DFT results

| compound | system | theory | remark | result |
|---|---|---|---|---|
| V_O near the orthorhombic HfO2(100)/amorphous SiO2 interface | site 0.3 Å inside orthorhombic HfO2, counted from interface 1, coordinated to 2 Hf and 1 Si | hybrid DFT (HSE06) | one site in one model; a metastable level; includes a wider rearrangement of the stack; this method missed its lab check; includes rebonding | vertical level for charge +1 → +2 above the VBM of orthorhombic HfO2 1.19 eV; relaxation energy after the vertical transition from charge +1 to +2 3.49 eV; ΔQ between the relaxed geometries of charge states +2 and +1 8.6 amu^½ Å |
| V_O near the orthorhombic HfO2(100)/amorphous Al2O3 interface | within a-Al2O3, 1.9 Å beyond interface 2, first shell of 3 Al | hybrid DFT (HSE06) | one site in one model; a metastable level; not converged with the cell's size; this method missed its lab check; includes rebonding | vertical level for charge +1 → 0 above the VBM of orthorhombic HfO2 4.62 eV; relaxation energy after the vertical transition from charge +1 to 0 1.62 eV; vertical level for charge 0 → +1 above the VBM of orthorhombic HfO2 1.35 eV; relaxation energy after the vertical transition from charge 0 to +1 1.65 eV; ΔQ between the relaxed geometries of charge states +1 and 0 5.7 amu^½ Å |